tetragonal VCu (P4/nmm), (101) slab by r2SCAN => surface energy 2.2 J/m2
monoclinic Mg2As2O7 (C2/c) by an optimally tuned hybrid (PBE-based) => tuned share of exact exchange at short range 32.4 %, spread of the Wannier function that it's tuned on 0.85 Å²
Li6Ca3MgP2N8 (P1), (10-1) surface by r2SCAN (remark: may be polar) => surface energy 1.1 J/m2
RbHgBr3 (P4/mmm) by r2SCAN => electronic permittivity by r2SCAN 4.23
A-site-ordered perovskite YCu3Fe4O12 by r2SCAN+U => largest atomic moment 3.90 μB, magnetisation 0.00 T, lead of parallel spins over the best other order -199 meV per magnetic atom
trigonal Ga3Si4S3 (P-3m1) by optB86b-vdW => density 3.23 g/cm³, energy above competing phases 25 meV/atom
Ba4Cd4Ge19 (I-43m) by r2SCAN => density 5.95 g/cm³, energy above competing phases 70 meV/atom, cohesive energy 3.42 eV/atom
orthorhombic Sc3InO2 (Pmmn), (001) slab by r2SCAN => work function 4.0 eV